Simulation summary

- interstitial oxygen near the HfSiO4/Si(001) heterointerface, interface 2, HfSiO4 against the lower (001) face of Si, 0.5 Å into the Si, bonded to 3 Si when charged +2, to 2 Si when charged -2: HSE06 hybrid DFT (remark: one site in one model; one charge is only metastable; not converged with the cell's size; its depth differs with its charge; this method missed its lab check; includes rebonding) vertical level above valence band of Si (charge +1 to 0) 1.13 eV, relaxation energy after the vertical transition (charge +1 to 0) 3.59 eV, mass-weighted displacement ΔQ between the charge states (+1/0) 24.9 amu^½ Å
- V_Si near the Al2O3/Si(001) interface, 8.6 Å into the Si from interface 2, the lower (001) face of Si against Al2O3, at a site bonded to 4 Si: HSE06 hybrid DFT (remark: one site in one model; a nearby site is lower; a lower state of another sort isn't counted; not converged with the cell's size; this method missed its lab check; includes rebonding) vertical level above valence band of Si (charge -1 to -2) 1.41 eV, relaxation energy after the vertical transition (charge -1 to -2) 0.51 eV, mass-weighted displacement ΔQ between the charge states (-1/-2) 7.7 amu^½ Å
- interstitial oxygen near the Si2N2O/Si(001) heterointerface, Δz = 0.6 Å into Si from interface 2, 2 Si bonded in the 0 state, 2 Si in the -2 state: HSE06 hybrid DFT (remark: one site in one model; one charge is only metastable; its rebonding leaves an atom further out short of a bond; the defect moves or rebonds away from this site; this method missed its lab check; includes rebonding) vertical level above valence band of Si (charge -1 to -2) 1.43 eV, relaxation energy after the vertical transition (charge -1 to -2) 1.57 eV, mass-weighted displacement ΔQ between the charge states (-1/-2) 9.9 amu^½ Å
- V_Si near the Si3N4/Si(001) interface, 2.5 Å into the Si from interface 1, at a site bonded to 4 Si: HSE06 hybrid DFT (remark: one site in one model; includes a wider rearrangement of the stack; the carrier is trapped on other atoms nearby; its rebonding leaves an atom further out short of a bond; not converged with the cell's size; this method missed its lab check; includes rebonding) vertical level above valence band of Si (charge 0 to -1) 1.43 eV, relaxation energy after the vertical transition (charge 0 to -1) 0.78 eV, mass-weighted displacement ΔQ between the charge states (0/-1) 5.9 amu^½ Å